paracostibite cobalt sulfoantimonide, (001) surface plane, top layer Sb, then Co, from the bulk band edges by DFT-r2SCAN → ionization energy 5.24 eV
Cl₃NbSe in P2/c, monoclinic, Cl vacancy (V_Cl), 4g site at (0.36, 0.29, 0.07), under growth conditions most favorable to the defect by r²SCAN+rVV10 with HSE06 band edges → formation energy with Fermi level in mid gap 1.54 eV
rhodium monoboride in P6₃/mmc, hexagonal, (101̄0) surface plane, top layer Rh, then 2 B by DFT-r2SCAN → outer atoms move out from slab middle (Rh) -0.10 Å
orthorhombic palladium disulfide, F-for-S substitution (F_S), defect formation energy minimized over growth conditions by r²SCAN+rVV10 with HSE06 band edges → formation energy with Fermi level at valence band top (charge -1) 1.77 eV, formation energy with Fermi level at valence band top (charge -2) 3.17 eV
monoclinic zirconium oxide, Al-for-Zr substitution adjacent to a Hf-for-Zr substitution (Al_Zr–Hf_Zr) by PBE0 → binding energy (positive if they attract) (Al_Zr(0) + Hf_Zr(0) → Al_Zr–Hf_Zr(0)) 0.01 eV, binding energy (positive if they attract) (Al_Zr(-1) + Hf_Zr(0) → Al_Zr–Hf_Zr(-1)) 0.01 eV
TaNb4Mo5 in P4/mmm, (100) surface, ending in TaNb4 over 5 Mo by DFT-r2SCAN → work function 3.81 eV
C12H8Hg2I4N6 in P-1, (111) surface, ending in I (out of C2N2I) over I, from the bulk band edges by r²SCAN+rVV10 → electron affinity 5.66 eV
Ca₆HfO₈ in Fm3̄m, cubic, Pm-for-Ca substitution (Pm_Ca), defect formation energy minimized over growth conditions by r²SCAN with HSE06 band edges (remark: further charges may be stable) → formation energy with Fermi level at valence band top (charge +1) -4.10 eV, formation energy with Fermi level at valence band top (charge -1) 6.87 eV, formation energy with Fermi level at valence band top (charge -2) 12.79 eV
magnesium monoxide in Fm3̄m, cubic, Na-for-Mg substitution (Na_Mg) by r²SCAN with HSE06 band edges (remark: further charges may be stable) → zero phonon line (electron capture at charge 0) 5.37 eV, relaxation energy (electron capture at charge 0) 1.11 eV, mean phonon energy (electron capture at charge 0) 68 meV, lower bound on the Huang Rhys factor (electron capture at charge 0) 16.3, classical barrier to nonradiative capture (electron capture at charge 0) 4.10 eV, emission peak if radiative (electron capture at charge 0) 4.26 eV
GeInS₃ in P3̄1m, trigonal, (0001) surface plane, top layer 3 S, then Ge, from the bulk band edges by DFT-HSE06 → electron affinity 4.72 eV
AgAs₂CuSr₂ in P6̄m2, hexagonal, (0001) surface plane, top layer a half layer of Sr, then AgAs by DFT-r2SCAN (remark: The ionisation energy lies outside the usual range, so it may be wrong) → work function 1.76 eV
CPV₃ in Cmcm, orthorhombic, Nb at infinite dilution by DFT-r2SCAN (remark: it replaces V; with a chemical potential of -0.32 eV for the replaced atom) → heat of solution from its element -0.08 eV